First-principles data

With DFT (PBEsol), we obtain for LaV2O6 (C2/m) ((010)-plane biaxial strain: +3%) a net magnetic moment of 0.1 μB/atom. Calculations on Cs2RbFeF6 (I4/m) ((001)-layered antiferromagnetic order) with DFT (PBEsol) yield a net magnetic moment of 0.0 μB/atom. Calculations on LiNi3C (Pm-3m) with DFT (PBEsol) yield a net magnetic moment of 0.1 μB/atom. With r2SCAN0, we obtain for Ag2CrGaO4 (C2/m) a net magnetic moment of 0.0 μB/atom. Calculations on Co3Pd (P6_3/mmc) (in the ferromagnetic phase) with MS2 yield a net magnetic moment of 1.5 μB/atom. With DFT (PBEsol), we obtain for Zr2Mn6B (Fm-3m) a net magnetic moment of 1.2 μB/atom. Calculations on Ir4Mn (C2/m) with r2SCAN meta-GGA yield a net magnetic moment of 0.0 μB/atom. Calculations on MgVN2 (P6_3/mmc) (with the lattice vectors of MgMoN2) with OFR2 yield a net magnetic moment of 0.2 μB/atom.